DFT results

## AsF6Li3 in P-1, No. 2
r2SCAN results
crystal density: 3.07 g cm⁻³
cohesive energy: 4.05 eV per atom

## SnS4 in P-1
r²SCAN+rVV10 results
crystal density: 3.31 g cm⁻³
energy above the lowest-energy combination of other phases: 21 meV atom⁻¹
cohesive energy: 3.45 eV per atom

## AlBa2Si2Zn in Pmm2, No. 25
r2SCAN results
crystal density: 4.29 g cm⁻³
energy above the lowest-energy combination of other phases: -5 meV atom⁻¹
cohesive energy: 3.55 eV per atom
density of states at the Fermi level: 0.43 per eV per atom

## Co2LiS4 in Fd-3m, No. 227
r2SCAN results
crystal density: 3.84 g cm⁻³
energy above the lowest-energy combination of other phases: 71 meV atom⁻¹
cohesive energy: 3.90 eV per atom
density of states at the Fermi level: 0.79 per eV per atom

## FeHPd5 in P3, No. 143
r2SCAN results
crystal density: 10.68 g cm⁻³
cohesive energy: 4.01 eV per atom
density of states at the Fermi level: 0.40 per eV per atom

## Al12Ca4Mg12Zr in I-43m, No. 217
r2SCAN results
crystal density: 2.41 g cm⁻³
energy above the lowest-energy combination of other phases: 62 meV atom⁻¹
cohesive energy: 2.84 eV per atom
density of states at the Fermi level: 0.28 per eV per atom

## B4FeMo4Ni in P4/mnc, No. 128
r2SCAN results
crystal density: 8.66 g cm⁻³
energy above the lowest-energy combination of other phases: 35 meV atom⁻¹
cohesive energy: 6.10 eV per atom
density of states at the Fermi level: 0.44 per eV per atom

## Na2S3Th in P63/mmc, No. 194
r²SCAN+rVV10 results
crystal density: 4.33 g cm⁻³
cohesive energy: 4.49 eV per atom
density of states at the Fermi level: 0.753 per eV per atom